Calculated properties

- orthorhombic MnSbS2Cl in Pnma, #62, phosphorus dopant on a sulfur site (5-fold site), substitution level 1/16: PBEsol+DMFT (remark: not the ground state) largest screened d-shell local moment in the paramagnetic phase 4.818 Bohr magnetons, max. instantaneous d moment 4.837 Bohr magnetons
- WSi2C3 in Imm2, (010) surface, 14.3 Å film: PBEsol WF 5.3 eV
- rhombohedral CuAu3 in R-3m, #166: HSE06 (remark: doubtful: it includes the strain energy of another functional's geometry) formation energy from the elements 0.0 eV/atom [experimental value: CuAu3 (phase not stated): formation enthalpy = -16.1 kJ/mol (298 K)]
- triclinic Al2In5SiSb6 in P1, #1, intermediate defect pair: SCAN+rVV10 (remark: doubtful: it includes the strain energy of another functional's geometry) pairwise interaction energy ΔE_int (positive = repulsive) 0.147 eV
- TiV3 in Cmcm, (001) surface, 8.4 Å film: r²SCAN+rVV10 WF 4.7 eV
- tetragonal BaLi2CsBr5 in P4/mmm, #123, sulfur dopant on a bromine site (6-fold site), substitution level 1/20: r²SCAN+D4 substitutional energy 3.1 eV
- V4SbSe8 in F-43m, (001) surface, 10.2 Å film: r2SCAN WF 5.2 eV
- hexagonal NbC in P-6m2, #187: LDA density of states within about 0.4 eV of the Fermi energy 0.769 states/eV per atom
- hexagonal Co3U2Si (10-10) in P6_3/mmc, #194, 8.7-Å-thick slab: PBEsol density of states within about 0.2 eV of the Fermi energy 1.610 states/eV per atom, spin polarization near the Fermi level 16.46 %, max. atomic spin moment ms 1.261 Bohr magnetons
- tetragonal Ca4GeP in P4/mmm, #123, cadmium dopant on a calcium site, substitution level 1/16: HSE06 density of states within about 0.4 eV of the Fermi energy 0.362 states/eV per atom
- CoRhAs2 in P21/m: PET-OMat-S (machine-learned potential) B0 154 GPa
- tetragonal ZrMg14Ca in P4/mmm, #123: r²SCAN+rVV10 density of states within about 0.4 eV of the Fermi energy 0.542 states/eV per atom
- K2LaO6I in Fm-3m, neutral O vacancy, 40-atom cell, from the pure elements: LDA (remark: doubtful: it includes the strain energy of another functional's geometry) defect formation energy 2.7 eV
- monoclinic Ag3Au8 (100) in C2/m, #12, 13.2-Å-thick slab: PBEsol density of states within about 0.2 eV of the Fermi energy 0.275 states/eV per atom
- tetragonal CrCu2Se4 in I-42m, #121, isolated sheet, 3L: LDA valence band maximum below the vacuum level 5.1 eV
- U4O8Br3Cl, isolated sheet: r2SCAN (remark: doubtful) electron affinity χ 6.4 eV
- orthorhombic WSSe in Pmma, #51, isolated sheet, 2L: rev-vdW-DF2 orientationally averaged effective hole mass (harmonic average) 1.091 m_0
- tetragonal Cu2Pd9Co in P4/mmm, #123: r2SCAN (remark: not the ground state) a 3.845 Å, c-axis lattice parameter 11.52 Å
- BaMgSiS4 in P21/m, Al substituting for Mg, 1 in 4: PBEsol+D3(BJ) net μ_spin per cell 1 Bohr magnetons, max. atomic spin moment ms 0.220 Bohr magnetons
- Sr4CaTe5 in I4/mmm: MACE-MPA-0 (machine-learned potential) (remark: without LO-TO splitting) maximum zone-center phonon frequency (no LO-TO splitting) 157 1/cm
- hexagonal delafossite CuYO2, arsenic dopant on an oxygen site, substitution level 1/16: PBEsol (remark: doubtful: the cell isn't fully relaxed) substitutional energy 5.5 eV
- tetragonal Al3Ru2 in I4/mmm, #139, palladium dopant on a ruthenium site, substitution level 1/18: GAM density of states within about 0.4 eV of the Fermi energy 0.327 states/eV per atom
- Bi3Te4, iodine dopant on a tellurium site (6-fold site) in a sheet, I doping level: 6.25%: vdW-DF-C09 WF 4.5 eV
- Ag3Te2 in P-421m: BLYP calculated electronic band gap 0.0 eV